Crystal	Symmetry	System	Theory	Result
B₄N₂PAs	Pmm2, No. 25	-	HSE06+D3(BJ)	computed smallest direct gap 1.321 eV
CBr3F	Pnma	-	PBEsol0	computed smallest direct gap 5.406 eV
Bi₃Al₂Ga	P3m1, No. 156	cell parameters taken from GaAl₂Sb₃	HSE12	computed smallest direct gap 0.404 eV
GeI₃	R3̄, No. 148	external pressure of 8 GPa	HSE06+D3	computed smallest direct gap 2.429 eV
boron triiodide	P6₃/m, No. 176	external pressure of 4 GPa	HSE06+D3	computed smallest direct gap 3.112 eV; hole mass (harmonic mean over directions) 0.624 m_e
In3Al2P3As2	R3m	-1.2% biaxial strain in the (0001) plane	HSE06	computed smallest direct gap 1.531 eV
SnPbMgSe₃	P3m1, No. 156	-	HSE06	computed smallest direct gap 0.684 eV
Pb₄CaSe₅	I4/m, No. 87	cell parameters taken from CaPb₄S₅	r2SCAN	computed smallest direct gap 1.182 eV
PtHfO₄	Cmmm, No. 65	initial space group P2/m	HSE06+D3	computed smallest direct gap 2.208 eV; energy relative to the I41md structure -20.49 meV/atom
AlAgSiSe₄	I4̄, No. 82	-	AM05	computed smallest direct gap 2.135 eV
cesium silver bismuth chloride double perovskite	-	(001) biaxial strain, ε_∥ = -2.25%, ε_⊥ = 0	GLLB-SC	computed smallest direct gap 4.147 eV
BaTi2PbO6	P4/mmm	-	PBEsol	computed smallest direct gap 1.921 eV